{"compound": "monoclinic IrRhBr6", "space_group": "C2", "method": "r2SCAN+rVV10", "rhodium 4d occupation number per atom": 7.8, "centre of gravity of the occupied Rh 4d states with respect to the top of the valence band [eV]": -2.46, "iridium 5d occupation number per atom": 7.6, "centre of gravity of the occupied Ir 5d states with respect to the top of the valence band [eV]": -2.37, "bromine 4p occupation number per atom": 5.2, "centre of gravity of the occupied Br 4p states with respect to the top of the valence band [eV]": -3.20}
{"compound": "ScTiRu2", "space_group": "P4/mmm", "method": "DFT-r2SCAN", "scandium 3d occupation number per atom": 1.8, "centre of gravity of the occupied Sc 3d states with respect to the Fermi energy [eV]": -1.90, "titanium 3d occupation number per atom": 2.7, "centre of gravity of the occupied Ti 3d states with respect to the Fermi energy [eV]": -2.15, "ruthenium 4d occupation number per atom": 7.5, "centre of gravity of the occupied Ru 4d states with respect to the Fermi energy [eV]": -2.10}
{"compound": "LiBaAlAs2", "space_group": "C2/m", "method": "DFT-HSE06", "calculated direct gap E_g^dir [eV]": 1.39, "calculated band gap with SOC [eV]": 1.23}
{"compound": "tetragonal Ti8SrBa7O24", "space_group": "I4mm", "method": "DFT-r2SCAN", "ρ [g/cc]": 5.87}
{"compound": "tetragonal AgSiBO4", "space_group": "I-4", "method": "DFT-r2SCAN", "G-modulus [GPa]": 56.9, "Young's modulus E [GPa]": 150, "Poisson's ratio": 0.32, "ρ [g/cc]": 4.46, "bulk modulus [GPa]": 136, "A_U": 0.23}
{"compound": "triclinic Co2Ca3Te2O12", "space_group": "P1", "method": "DFT-HSE06", "largest absolute integrated magnetization in any Co atomic sphere [Bohr magnetons]": 3.06, "largest absolute integrated magnetization in any O atomic sphere [Bohr magnetons]": 0.19}
{"compound": "lindgrenite (Cu3Mo2O10H2)", "method": "DFT-r2SCAN", "effective electron mass at 19° to the [101] direction [mₑ]": 3.8, "[10−1]-direction electron mass [mₑ]": 9.1, "electron effective mass m_e* along the b direction [mₑ]": 10}
{"compound": "hexagonal SnPtYb", "space_group": "P-62m", "method": "DFT-r2SCAN", "calculated band gap with SOC [eV]": 0.00}
{"compound": "trigonal U2NiO6", "space_group": "P321", "method": "r2SCAN+U shifted to the HSE06 gap", "refractive index n (λ → ∞)": 2.17, "high-frequency dielectric constant ε_∞": 4.70, "589 nm refractive index": 2.23, "Δn (long-wavelength limit)": 0.011, "Δn at 589 nm": 0.014, "constringence": 26}
{"compound": "rhombohedral GaCuBa2", "space_group": "R3m", "method": "r2SCAN+rVV10", "minimum Cu–Ga interatomic distance [angstrom]": 2.59, "minimum Ba–Cu interatomic distance [angstrom]": 3.35, "minimum Ba–Ga interatomic distance [angstrom]": 3.35}
{"compound": "ZnScCrS4", "space_group": "Imma", "method": "DFT-r2SCAN", "elastic constant C44 [GPa]": 48.4, "elastic constant C55 [GPa]": 43.5, "elastic constant C66 [GPa]": 29.8}
{"compound": "monoclinic Ce2Cs5F12", "space_group": "C2/m", "method": "r2SCAN+U", "saturation magnetization [T]": 0.028, "spin polarization at the Fermi level [%]": 100}
{"compound": "orthorhombic La3Te4Br", "space_group": "Pnma", "method": "r2SCAN+rVV10", "minimum La–Br interatomic distance [angstrom]": 3.06, "minimum La–Te interatomic distance [angstrom]": 3.28}
{"compound": "monoclinic TiPaCl6", "space_group": "C2/m", "method": "r2SCAN+U+rVV10 shifted to the HSE06 gap", "refractive index at 589 nm for light polarized along b": 1.85, "principal refractive index at 589 nm (axis inclined 36° to c)": 1.98, "principal refractive index at 589 nm (53° from a)": 2.14}
{"compound": "Ca3CuAg2", "space_group": "Pnma", "method": "DFT-r2SCAN", "cell volume per atom [Å3/atom]": 26}
{"compound": "RbAg2Br6", "space_group": "C2/m", "method": "r2SCAN+rVV10", "shortest Br–Br bond length [angstrom]": 2.34, "minimum Ag–Br interatomic distance [angstrom]": 2.53, "minimum Rb–Br interatomic distance [angstrom]": 3.40}
{"compound": "monoclinic CH5ClN6", "space_group": "P21/c", "method": "r2SCAN+rVV10", "principal EFG component V_zz at the C site [×10²¹ V/m²]": -1.31, "quadrupole asymmetry parameter for carbon": 0.72, "principal EFG component V_zz at the Cl site [×10²¹ V/m²]": -3.25, "quadrupole asymmetry parameter for chlorine": 0.61, "magnitude of the Cl quadrupole coupling constant [MHz]": 6.42, "max. NQR freq. (Cl) [MHz]": 3.41}
{"compound": "monoclinic CuK2P3S9", "space_group": "P21/c", "method": "r2SCAN+rVV10", "energy separation between the two highest valence bands [eV]": 0.00}
{"compound": "Sc6SiSe2S3", "space_group": "C2/m", "method": "DFT-r2SCAN", "CIELAB lightness": 61, "a* (CIELAB colour)": -4, "b* (CIELAB color)": -3, "CIELAB chroma": 5}
{"compound": "Zr5Mn4Cu", "space_group": "P4/mmm", "method": "DFT-r2SCAN", "worst-axis resistivity scaling figure of merit ρ_0 × λ [×10⁻¹⁶ Ω m²]": 205}
{"compound": "MgGa5Al", "space_group": "P4/mmm", "method": "DFT-r2SCAN", "mean Bader charge on magnesium atoms [e]": 1.58, "mean Bader charge on gallium atoms [e]": -0.53, "mean Bader charge on aluminum atoms [e]": 1.08}
{"compound": "rhombohedral InNi8Y3", "space_group": "R3m", "method": "DFT-r2SCAN", "indium 5p occupation number per atom": 2.3, "centre of gravity of the occupied In 5p states with respect to the Fermi energy [eV]": -3.55}
{"compound": "trigonal BaCN2", "space_group": "P3121", "method": "DFT-r2SCAN", "barium 5p occupation number per atom": 6.0, "centre of gravity of the occupied Ba 5p states with respect to the top of the valence band [eV]": -11.60, "carbon 2p occupation number per atom": 2.0, "centre of gravity of the occupied C 2p states with respect to the top of the valence band [eV]": -4.39, "nitrogen 2p occupation number per atom": 4.1, "centre of gravity of the occupied N 2p states with respect to the top of the valence band [eV]": -2.60}
{"compound": "rhombohedral ThPm3Rb3Se8", "space_group": "R-3m", "method": "r2SCAN+rVV10", "cell volume per atom [Å3/atom]": 34}